Calculated properties

Crystal  Space group  Functional  Calculated energy gap [eV]
monoclinic Ca2Cd2TeSe3  C2  HSEsol  2.7
tetragonal NbO(AsO4)  P4/n  HSE06  4.7